First-principles data

| Compound | System | Theory | Remark | Specific resistance added to the clean boundary's [fΩ m²] | Specific resistance [fΩ m²] | Mean electron reflection probability [%] | Landauer conductance per area [×10¹⁵ S/m²] |
|---|---|---|---|---|---|---|---|
| O at the Σ11(113)[1-10] STGB in bcc Mo | interstitial occupancy, solute areal density of 1.01×10¹⁴ cm⁻² | r²SCAN + Landauer transport | this method missed its lab check on pure metals' clean boundaries; may not be converged | 0.086 | 0.944 | 53.5 | 0.5668 |